Computed values

When Al3Co2PdZr3 in P31m is calculated with r²SCAN, the lattice parameter a is 6.980 angstrom and the lattice parameter c is 3.475 angstrom.
When a Te substitutional on Ca in cubic pyrochlore Ca2Nb2O7 (1 of 8 replaced) is calculated with PBEsol (remark: doubtful: two programs disagree under PBEsol), the maximum site-projected spin moment is 0.470 Bohr magnetons.
When the (101) Al5Co3Ru2 surface in P4/mmm (11.3 Å thick) is calculated with HSE06, the calculated E_gap is 0.00 eV.
We ran PBEsol on the (110) surface of vacancy-ordered double perovskite Rb2PdBr6 in Fm-3m (3.6 Å film) and found that its electron affinity χ is 5.14 eV.
We ran MVS on a sheet of ReTe2 in P-1 (2 layers) and found that its E_vac − E_VBM is 4.96 eV.
We ran PBEsol on Pb substituting for In in Mg2AuIn in P4/mmm (1 in 8) and found that its ΔE_sub is 0.18 eV.
When the (110) surface of Zr4AuAg in P4/mmm (9.2 Å film) is calculated with HSE06 (remark: doubtful: it includes the strain energy of another functional's geometry), the surface energy γ is 1.90 J/m^2.
We ran vdW-DF-C09 on a neutral Sc vacancy (site 1 of 3) in Y3Sc4InN8 in P-4m2 (32-atom cell) (remark: doubtful: the moment doesn't fit the electron count, so bands are partly filled on this k-mesh) and found that its calculated largest gap near EF is 0.706 eV and its calculated occupied-unoccupied gap is 0.000 eV.
We ran HSE06 on Mg2Hg3Zn2SbTe6 in P1 (middle pair) and found that its calculated occupied-unoccupied gap is 0.000 eV.
When a neutral Ti vacancy (next to 4 Rh and 10 Ti) in RhTi2 in Cmcm (36-site supercell, μ_Ti at the Ti-rich limit) is calculated with BEEF-vdW (remark: doubtful: it includes the strain energy of another functional's geometry), the E_f is 2.07 eV.
We ran PBEsol on the (11-20) surface of LuCuO2 in R-3m (5.1 Å film) and found that its surface energy γ is 1.22 J/m^2.
We ran r²SCAN+rVV10 on Ni substituting for Hg in zinc-blende HgSe in F-43m (1 in 16) and found that its ΔE_sub is 0.46 eV.
We ran PBEsol on the (100) BGaMn surface in Cmmm (8.4 Å thick) and found that its magnetization M is 0.33 μB per atom.
We ran SOGGA on Pd4RuTi3 in P4/mmm and found that its density of states within about 0.4 eV of the Fermi energy is 0.573 states/eV per atom.
When a neutral In vacancy (site 1 of 2) in Al2InSb3 in Pm (24-atom supercell) is calculated with SCAN, the calculated largest gap near EF is 0.660 eV and the calculated occupied-unoccupied gap is 0.000 eV.
When the (110) IrV3 surface in Fm-3m (6.3 Å thick) is calculated with r²SCAN+rVV10, the work function Φ is 4.82 eV.
We ran r²SCAN+D3(BJ) on cinnabar (HgS) in P3221 and found that its lattice parameter c is 9.562 angstrom. Experiment gives it c = 9.495 Å (α (cinnabar), X-ray diffraction).
When the (010) Ag2CdSSe3Si surface in Cm (12.2 Å thick) is calculated with MS0, the electron affinity χ is 4.40 eV.
When Se8SnW3 in P-3m1 is calculated with LDA+SOC, the density of states within about 0.4 eV of the Fermi energy is 0.570 states/eV per atom.
When a Zn substitutional on Si in thortveitite (O7Sc2Si2) in C2/m (1 of 8 replaced) is calculated with PBEsol, the ΔE_sub is 8.92 eV.
We ran SevenNet-0 (machine-learned potential) on a neutral Te vacancy in ordered SnS1.5Te0.5 in P3m1 (24-atom host supercell, chemical potentials taken from the elemental phases) (remark: doubtful: it includes the strain energy of another functional's geometry) and found that its E_f is -0.09 eV.
We ran HSEsol+SOC on the (110) cubic elpasolite Cl6Cs2InK surface (7.7 Å thick) and found that its calculated E_gap is 4.89 eV.
We ran r²SCAN on TlInSb4 in P6/mmm and found that its lattice parameter a is 5.485 angstrom and its lattice parameter c is 6.778 angstrom.
When a neutral Al vacancy in AlF6Ir in R-3 (32-atom supercell) is calculated with r²SCAN (remark: doubtful), the calculated largest gap near EF is 1.214 eV.